Computed values

Al3B4P5As2 (Imm2), -0.75% biaxial strain in the (010) plane; rMS-RPBEl; energy relative to the unstrained cell: 1.474 meV/atom; mean in-plane stress, positive in tension: -1.854 GPa
delafossite ScCuO2 (R-3m, rhombohedral), +3% biaxial strain in the (0001) plane; CHGNet 0.3.0 (machine-learned potential); energy relative to the unstrained cell: 12.56 meV/atom; mean in-plane stress, positive in tension: 4.800 GPa
In2Al6Sb5As3 (P3m1, trigonal), -1.5% biaxial strain in the (0001) plane; PET-OMAD-S (machine-learned potential); energy relative to the unstrained cell: 4.416 meV/atom; mean in-plane stress, positive in tension: -1.716 GPa
FeIr4 (C2/m, monoclinic), -1% biaxial strain in the (001) plane; PET-OMat-S (machine-learned potential); energy relative to the unstrained cell: 5.138 meV/atom; mean in-plane stress, positive in tension: -6.335 GPa
ZrMoWO8 (Cm), +1.5% uniaxial strain along [010]; SevenNet-0 (machine-learned potential); energy relative to the unstrained cell: 0.800 meV/atom; uniaxial stress, positive in tension: 0.988 GPa
Na2Hg2CaBi2 (R-3m, rhombohedral), +2% biaxial strain in the (0001) plane; HSE06 hybrid DFT (remark: doubtful); energy relative to the unstrained cell: 5.155 meV/atom
Fe2Pt2PdNi2 (C2/m, monoclinic), -0.5% uniaxial strain along [001]; PET-OMat-S (machine-learned potential); energy relative to the unstrained cell: 0.193 meV/atom; uniaxial stress, positive in tension: -0.988 GPa
nitrogen (P63/mmc, hexagonal), +2% biaxial strain in the (0001) plane, other dimensions held; r²SCAN+D3(BJ); energy relative to the unstrained cell: -1.367 meV/atom; mean in-plane stress, positive in tension: 0.155 GPa
HfTi2Cr2N5 (R3m, rhombohedral), +2.4% biaxial strain in the (0001) plane; PET-OMat-S (machine-learned potential); energy relative to the unstrained cell: 16.01 meV/atom; mean in-plane stress, positive in tension: 10.51 GPa
Fe4PtPd (F-43m, cubic), +2% uniaxial strain along [001], other dimensions held; EAM (force field); energy relative to the unstrained cell: 4.732 meV/atom; uniaxial stress, positive in tension: 5.992 GPa
iron indium sulfide (I-4, tetragonal), -1.5% biaxial strain in the (110) plane; PET-OMat-S (machine-learned potential); energy relative to the unstrained cell: 2.402 meV/atom; mean in-plane stress, positive in tension: -1.078 GPa
B20 CoSi (P213), +1.5% biaxial strain in the (110) plane; r2SCAN meta-GGA; energy relative to the unstrained cell: 6.490 meV/atom; mean in-plane stress, positive in tension: 6.568 GPa
BaZnSb2 (P4/nmm, tetragonal), +1.6% biaxial strain in the (001) plane; DFT (PBEsol); energy relative to the unstrained cell: 4.125 meV/atom; mean in-plane stress, positive in tension: 1.398 GPa
carbon (C2/m, monoclinic), -0.5% uniaxial strain along [100]; MACE-MPA-0 (machine-learned potential); energy relative to the unstrained cell: 0.557 meV/atom; uniaxial stress, positive in tension: -5.831 GPa
VMnFeGa (F-43m, cubic), +2.4% uniaxial strain along [111]; PET-OMat-S (machine-learned potential); energy relative to the unstrained cell: 5.806 meV/atom; uniaxial stress, positive in tension: 6.332 GPa
GeAs4STe6 (P-3m1, trigonal), +1% biaxial strain in the (0001) plane; SCAN+rVV10; energy relative to the unstrained cell: 1.597 meV/atom; mean in-plane stress, positive in tension: 0.997 GPa
In5AlP4As2 (P3m1, trigonal), +1% biaxial strain in the (11-20) plane; r2SCAN meta-GGA; energy relative to the unstrained cell: 2.144 meV/atom; mean in-plane stress, positive in tension: 1.325 GPa
HfCoSi (Pnma, orthorhombic), +2.4% biaxial strain in the (001) plane, other dimensions held; PET-OMat-S (machine-learned potential); energy relative to the unstrained cell: 19.55 meV/atom; mean in-plane stress, positive in tension: 8.447 GPa
LaMn2Si2N (Cmmm, orthorhombic), -1% uniaxial strain along [100]; MACE-MPA-0 (machine-learned potential); energy relative to the unstrained cell: 1.106 meV/atom; uniaxial stress, positive in tension: -2.493 GPa
BaCu2O2 (I41/amd, tetragonal), +2% biaxial strain in the (001) plane; optB88-vdW; energy relative to the unstrained cell: 3.553 meV/atom; mean in-plane stress, positive in tension: 1.640 GPa
MgRuCo2C (P4/mmm, tetragonal), +3% biaxial strain in the (001) plane; DFT-LDA; energy relative to the unstrained cell: 27.36 meV/atom; mean in-plane stress, positive in tension: 11.10 GPa
Hf3Ta2N5 (C2/m), +3.6% biaxial strain in the (001) plane, other dimensions held; PET-MAD-S 1.6 (machine-learned potential); energy relative to the unstrained cell: 49.38 meV/atom; mean in-plane stress, positive in tension: 17.96 GPa
GeSi7 (Cm), -0.8% biaxial strain in the (010) plane; MACE-MPA-0 (machine-learned potential); energy relative to the unstrained cell: 1.491 meV/atom; mean in-plane stress, positive in tension: -1.446 GPa
MgZnMo2N4 (P-3m1), -1.2% uniaxial strain along [0001]; PET-OMat-S (machine-learned potential); energy relative to the unstrained cell: 2.463 meV/atom; uniaxial stress, positive in tension: -6.624 GPa
BaCa3Ge4O12 (Pm, monoclinic), -1.2% biaxial strain in the (100) plane; rigid-ion Morse (force field) (remark: doubtful); energy relative to the unstrained cell: 4.371 meV/atom; mean in-plane stress, positive in tension: -5.452 GPa
FePd4Zn (P4/mmm, tetragonal), +2.4% shear strain between [110] and [001]; PET-OMat-S (machine-learned potential) (remark: not the ground state); energy relative to the unstrained cell: 2.089 meV/atom; shear stress: 1.922 GPa
RbAuSe (Cmcm), +2% biaxial strain in the (001) plane; DFT (PBEsol); energy relative to the unstrained cell: 1.969 meV/atom; mean in-plane stress, positive in tension: 0.493 GPa
ZnIn2Se4 (R3m), +3% biaxial strain in the (0001) plane; rev-vdW-DF2; energy relative to the unstrained cell: 13.00 meV/atom; mean in-plane stress, positive in tension: 2.524 GPa
foordite tin niobate, +3% biaxial strain in the (001) plane; r2SCAN meta-GGA (remark: doubtful); energy relative to the unstrained cell: 14.96 meV/atom
silver dicyanamide (Pnma, orthorhombic), +3% biaxial strain in the (001) plane; DFT (PBEsol); energy relative to the unstrained cell: 0.596 meV/atom; mean in-plane stress, positive in tension: 0.340 GPa
Ba4CaTe5 (R-3m, rhombohedral), +3% biaxial strain in the (0001) plane; r2SCAN meta-GGA; energy relative to the unstrained cell: 10.88 meV/atom; mean in-plane stress, positive in tension: 1.400 GPa
Pt3O4 (Pm-3n), -1% uniaxial strain along [001]; r2SCAN meta-GGA; energy relative to the unstrained cell: 0.914 meV/atom; uniaxial stress, positive in tension: -2.182 GPa